Computed values

Formula  Space group  Functional  Result
TaCoNiGa  F-43m  r2SCAN  mean Bader basin volume (Ta) 13.6 Å³; mean Bader basin volume (Co) 12.9 Å³; mean Bader basin volume (Ni) 12.8 Å³; mean Bader basin volume (Ga) 12.9 Å³
tetragonal yttrium rhodium tin boride Y2Rh5SnB2  P4/mbm, tetragonal  r2SCAN  mean Bader basin volume (Y) 13.2 Å³; mean Bader basin volume (Rh) 17.4 Å³; mean Bader basin volume (Sn) 17.8 Å³; mean Bader basin volume (B) 8.3 Å³
monoclinic RbPu(SO4)2  P2/c, monoclinic  r2SCAN+U  mean Bader basin volume (Rb) 26.8 Å³; mean Bader basin volume (Pu) 17.9 Å³; mean Bader basin volume (S) 3.6 Å³; mean Bader basin volume (O) 16.6 Å³
V2SiO5  Fddd  r2SCAN+U  mean Bader basin volume (V) 8.1 Å³; mean Bader basin volume (Si) 2.8 Å³; mean Bader basin volume (O) 14.2 Å³